First-principles data

Crystal	Space group	Case	Functional	Remark	Result
ScGaO3	Pna21	-	r2SCAN meta-GGA	-	mass per unit volume 4.78 g/cc; decomposition energy ΔE_d (compound minus competing phases) 21 meV atom⁻¹; cohesive energy of the solid 6.03 eV atom⁻¹
orthorhombic ordered Mg0.5Cd0.5S	No. 33	-	r2SCAN+rVV10	-	formation energy from the elements -1.22 eV atom⁻¹
trigonal Ta4Au2C3	No. 164	-	r2SCAN meta-GGA	-	mass per unit volume 15.77 g/cc; decomposition energy ΔE_d (compound minus competing phases) 1 meV atom⁻¹; cohesive energy of the solid 7.35 eV atom⁻¹; electronic DOS g(E_F) 0.24 per eV per atom
orthorhombic CoPtP	No. 31	elements: metals	r2SCAN meta-GGA	-	minimum swap energy ΔE_swap over pairs of unlike atoms 1.05 eV
orthorhombic Ra2MnO3	No. 62	-	r2SCAN+U	-	mean atomic volume 19.1 Å3/atom
orthorhombic Th2Tc2FeCoSi4	No. 72	-	r2SCAN meta-GGA	-	formation energy from the elements -0.66 eV atom⁻¹
chalcopyrite BeSnP2	-	(112) slab	r2SCAN meta-GGA	may be polar	γ_surf 1.01 J/m²
rhombohedral Nd3SbSe3	No. 161	-	r2SCAN meta-GGA	-	modulus of rigidity (G) 35 GPa; elastic modulus (E) 89 GPa